Calculations on rhombohedral Pd3Mo in R-3m (+2.25% shear strain between [1-100] and [11-20]) with SevenNet-l3i5 (machine-learned potential) yield an E(ε) − E(0) of 1.458 meV per atom and a shear stress component of 1.352 GPa.

With hybrid DFT (HSE06), we obtain for rhombohedral CrB2 in R-3m (remark: without LO-TO splitting) an ω_max(Γ) of 1074 1/cm.

Calculations on orthorhombic Sc2S2Se in Immm (-1% uniaxial strain along [001]) with mBJ yield a calculated Eg^dir of 2.066 eV.

Calculations on orthorhombic Al4GaP5 in Imm2 with PET-MAD-S 1.6 (machine-learned potential) yield a formation energy from the elements of -0.7 eV per atom.

Calculations on trigonal MgCa2Se3 in P-3m1 with WC yield a calculated Eg^dir of 2.710 eV.

With rVV10+SOC, we obtain for monoclinic Pt3Fe2Mn in P2/m (remark: not the ground state) a density of states within about 0.2 eV of the Fermi energy of 0.838 states/eV per atom, a largest single-site spin moment (m_max) of 3.297 μB and a largest single-atom μ_orb (magnitude) of 0.054 μB.

Calculations on BSi2Sb in I-42d with DFT (PBEsol) yield a bulk modulus K of 97 GPa.

With DSH, we obtain for tetragonal CuFeC5N6O in I4mm (+1.2% biaxial strain in the (001) plane) a largest single-site spin moment (m_max) of 1.127 μB.

Calculations on orthorhombic Sc4As3S in Cmmm with DFT (r2SCAN) yield a volume per atom of 20 Å3/atom.

Calculations on tetragonal InZnSm2 in P4/mmm with DFT (r2SCAN) yield a net spin moment of 3.0 μB per atom.

With MACE-MPA-0 (machine-learned potential), we obtain for cubic AlCoMn2 in F-43m (+1% uniaxial strain along [001], other dimensions held) an E(ε) − E(0) of 0.631 meV per atom and a stress along the uniaxial loading direction (positive for tension) of 1.695 GPa.

Calculations on hexagonal Nb3Ta4 in P6/mmm (-3.6% biaxial strain in the (0001) plane) with DFT (r2SCAN) yield a density of states within about 0.2 eV of the Fermi energy of 0.760 states/eV per atom, an E(ε) − E(0) of 54.56 meV per atom and a half-trace of the in-plane stress tensor (compression negative) of -14.92 GPa.